Computed values

Compound; Case; Theory; Work function [eV]
Ni3 Pt4 Ta2; (001)-oriented slab, about 8 Å thick, orientation given in the ordered crystal's axes, with palladium in place of the outermost nickel; hybrid DFT (HSE06); 4.7